formula	case	functional	remark	result
α-cristobalite SiO2(101) with 4.9 single silanols per nm²	band of the Si-O stretch of OH bonded to Si (one mode per cell) at the reacting site after the step O-H* + GaMe3 → O-GaMe2* + CH4, 1.6 nm² cell	GGA-PBEsol	such values missed their lab check in r2SCAN+rVV10; the product may have lower forms	harmonic vibrational frequency 901 cm^-1
dimerized Si(100) slab (2×1 reconstruction, one terminal H per dimer atom)	band of the N-C stretch of CH3 bonded to N (one mode per cell) at the reacting site after the step Si-H* + Hf(NEtMe)4 → Si-NEtMe* + HfH(NEtMe)3, 1.2 nm² cell	rev-vdW-DF2	the product may have lower forms	harmonic vibrational frequency 990 cm^-1
Ru(0001)-(2×2)-O (hcp hollow, 1/4 ML)	band of the rock of CH3 bonded to N (mixed with the antisymmetric deformation of CH3 bonded to N; the highest in wavenumber of 3 such; 4 modes per cell) at the reacting site after the step Hf(NMe2)4 → Hf(NMe2)3* + NMe2*, 1.0 nm² cell	r²SCAN+rVV10	such values missed their lab check in r2SCAN+rVV10; the product may have lower forms	intensity-weighted band center in the harmonic approximation 1258 cm^-1